According to r²SCAN, the (10-10) surface of Mn2ZnC [P63/mmc] (4.9 Å film) has a density of states within about 0.2 eV of the Fermi level of 0.568 states/eV per atom and a largest spin moment on one atom of 3.131 μB.

At the PBEsol level, the Ba₂Pd₆CuP(11-20) surface [#166] (6.8 Å thick film) shows a calculated band gap of 0.00 eV.

According to r²SCAN, Y₄SiAs₂Se [#119] has a lattice constant a of 5.817 Å and a lattice constant c of 11.65 Å.

At the PBEsol level, Sr₄MgZnSb₄ [#8] shows a bulk modulus of 35 GPa.

At the HSE06 level, S_P (site 5 of 5) in Ga₅Al₃P₅As₃ [#6] (sublattice concentration 1/10) shows a calculated widest gap near the Fermi level of 0.520 eV and a calculated gap between filled and empty levels of 0.000 eV.

At the SCAN+rVV10 level, the TiPd(110) surface [#123] (3.9 Å thick film) shows a work function of 4.07 eV.

According to PBEsol, the (010) surface of CsRbIn2O2 [Cm] (3.6 Å film) (remark: doubtful: the cells may differ in a second way, such as a distortion that only some of them made, so their differences needn't come from the stated change) has a calculated band gap of 1.80 eV.

At the PBEsol level, Y₂CrFe₃Co₂C₂ [#69] shows a mean distance from Cr to its 2 nearest neighbours of 1.995 Å.